crystal, space group, theory, atomization energy per unit volume calculated with AFQMC [eV/Å³]
SrSiN2, "P21/c, no. 14", derived from r2SCAN and from AFQMC on cohesion (with the RPA's size correction), 0.392
ScB3O6, "C2, no. 5", derived from r2SCAN and from AFQMC on cohesion (with the RPA's size correction), 0.588
Al4C2SeS, "R3m, no. 160", derived from r2SCAN and from AFQMC on cohesion (with the RPA's size correction), 0.308
calcite-type indium(III) borate, -, derived from r2SCAN and from AFQMC on cohesion (with the RPA's size correction), 0.543
CaO3, "Aea2, no. 41", derived from r2SCAN and from AFQMC on cohesion (with the RPA's size correction), 0.336
Li2SiO3 (dilithium metasilicate), "Cmc21, no. 36", derived from r2SCAN and from AFQMC on cohesion (with the RPA's size correction), 0.564
Ti3SnO8, "Cmmm, no. 65", derived from r2SCAN and from AFQMC on cohesion (with the RPA's size correction), 0.568
AlNbO4 (aluminum orthoniobate), "C2/m, no. 12", derived from r2SCAN and from AFQMC on cohesion (with the RPA's size correction), 0.644
double perovskite Cs2NaScF6, -, derived from r2SCAN and from AFQMC on cohesion (with the RPA's size correction), 0.279
orthorhombic MgGeN2, Pna21, derived from r2SCAN and from AFQMC on cohesion (with the RPA's size correction), 0.390